* K2Hf2S5 (C2/c): r²SCAN+rVV10 atomization energy per atom with SOC 5.04 eV atom⁻¹
* Ta6CrMn5 (Cmmm): r²SCAN atomization energy per atom with SOC 5.50 eV atom⁻¹
* K2Cu2OsO6 (R-3m): r²SCAN atomization energy per atom with SOC 4.32 eV atom⁻¹
* Hf2IrN2 (I4/mmm): r²SCAN atomization energy per atom with SOC 7.16 eV atom⁻¹